formula & symmetry & system & theory & remark & result & lab value \\
\hline
Sn2PtS6 (tin platinum sulfide) & No. 12 & - & optPBE-vdW & - & computed direct gap Eg,dir 1.505 eV & - \\
TaNb2Cr2N5 (tantalum niobium chromium nitride) & No. 44 & - & DFT-HSE06 & - & DOS within ~0.2 eV of EF 0.295 states/eV per atom; spin polarization ratio near the Fermi energy -5.83 %; largest single-site spin moment (m_max) 2.559 μ_B & - \\
Cs2Pb2STe2 & C2/m & - & WC & doubtful: it includes the strain energy of another functional's geometry & E_form -0.79 eV/atom & - \\
NaNbS2 (sodium niobium sulfide) & No. 187 & -3% biaxial strain in the (0001) plane, other dimensions held & DFT-r2SCAN & - & average electron effective mass 0.50 m_e & - \\
GeSb2S2Te2 & No. 44 & - & DFT-PBEsol & - & average volume per atom 27.3 Å³ per atom & - \\
RhB & P63/mmc & - & MACE-MPA-0 (machine-learned potential) & - & E_form -0.40 eV/atom & - \\
Ba2TaTiO6 (barium tantalum titanium oxide) & No. 123 & - & MACE-MPA-0 (machine-learned potential) & - & average volume per atom 13.8 Å³ per atom & - \\
ordered Mg0.4Hg0.4Zn0.2Te & No. 119 & +1% biaxial strain in the (001) plane & DFT-PBEsol & - & average volume per atom 33.0 Å³ per atom & - \\
intermetallic Fe3Pt & No. 123 & - & DFT-PBEsol & - & DOS within ~0.2 eV of EF 0.954 states/eV per atom; mean carrier speed at the Fermi energy 2.589 10⁵ m/s; spin polarization ratio near the Fermi energy -59.88 %; largest single-site spin moment (m_max) 2.789 μ_B; E − E(P2/m) -21.49 meV per atom & Fe3Pt (Cu3Au type, Pm-3m): ordered moment 2.7 μB (for Fe, 4.2 K, atomically ordered) \\
Te3As4 & No. 166 & +1.2% biaxial strain in the (0001) plane & r2SCAN+D3(BJ) & doubtful: the average over energy may be far from the value at the Fermi level itself, and can even change the other way & DOS within ~0.2 eV of EF 0.083 states/eV per atom & - \\
CsCl-type CsBr & Pm-3m & -2.4% biaxial strain in the (110) plane & DFT-r2SCAN & - & E(ε) − E(0) 5.388 meV per atom; mean in-plane stress (negative in compression) -0.889 GPa & - \\
MgTaPt6 & P4/mmm & - & DFT-r2SCAN & - & bulk modulus B0 239 GPa & - \\